Simulation summary

Ta₆Ni₇(10-11) slab (R-3m), 12.3 Å film | DFT-r2SCAN | work function: 4.31 eV
EuTiO₃Cl, (100)-oriented slab, about 9 Å thick, with Se for the outermost O | vdW-DF2 | largest spin moment on one atom: 6.172 μB
Mg₆AgAl (Fmmm) | DFT-r2SCAN | density of states within about 0.4 eV of the Fermi level: 0.379 states/eV per atom
MgPb₄Se₅ (C2/m) | DFT-PBEsol | theoretical gap between filled and empty levels: 0.150 eV
Mg₂CuInS₄(100) slab (I-42m), 8.4 Å film | DFT-HSE06 | ionization potential: 5.80 eV
DyAl₃, (111)-oriented slab, about 7 Å thick, with Sc for the outermost Dy | DFT-r2SCAN | work function: 4.22 eV
Zn3S2Se (P63mc), Te substituting for S (site 1 of 2), 1 in 16 | PET-MAD-S 1.6 (machine-learned potential) | substitution energy: 1.24 eV
BaMgS2 (Pmmn) | DFT-PBEsol | mean electron effective mass: 0.49 electron masses